## the reaction Mo(CH2CHCH2)Cp(CO)2* + O* → Mo(cyclo[CCHCHCHCH])(CH2CHCH2)(CO)2* + OH* on Mo(111)
rev-vdW-DF2 results
remark: this method missed its lab check
E_a relative to separately adsorbed reactants: 0.74 eV

## the reaction RhCp(CO)2* + H* → Rh(CO)2* + CpH* on Rh(100)
r2SCAN+rVV10//rev-vdW-DF2 results
remark: the same calculation in rev-vdW-DF2 missed its lab check; an adsorbate's ring lies on the surface, and has nearly left its metal; the saddle is only one stage's, and another may be higher; DFT didn't follow the whole path
E_a relative to separately adsorbed reactants: 1.13 eV

## reaction Ru(C2H5)Cp(CO)2* + O* → Ru(CH3CH)Cp(CO)2* + OH* on Ru(0001) precovered with 7.5 O per nm², 1.59 nm² cell
RPBE//rev-vdW-DF2 results
remark: an adsorbed state may be short-lived
E_a relative to separately adsorbed reactants: 1.92 eV

## surface reaction Ir(CH₂CHCH₂)₃(ads) + H(ads) → Ir(CH₂CHCH₂)₂(ads) + CH₃CHCH₂(ads) on Ir(211) bearing 5.5 preadsorbed H per nm², 1.82 nm² cell
rev-vdW-DF2 results
remark: this method missed its lab check on clean surfaces' barriers; only an estimate, as no saddle converged
E_a relative to separately adsorbed reactants: 1.13 eV

## the reaction SiCH3* + H* → CH4* + Si* on W(110)
r2SCAN+rVV10//rev-vdW-DF2 results
remark: the same calculation in rev-vdW-DF2 missed its lab check; only an estimate, as no saddle converged
E_a relative to separately adsorbed reactants: 1.69 eV

## the reaction ZrI2* + H* → ZrI* + HI* on Al-terminated D023-ZrAl3(110)
RPBE//rev-vdW-DF2 results
remark: the path's real top is probably higher; only an estimate, as no saddle converged
E_a relative to separately adsorbed reactants: 1.79 eV

## reaction Ni(Cp)* + H* → Ni* + CpH* on Al-terminated Ni2Al3(10-11)
rev-vdW-DF2 results
remark: this method missed its lab check; the saddle is only one stage's, and another may be higher; DFT didn't follow the whole path
E_a relative to separately adsorbed reactants: 2.28 eV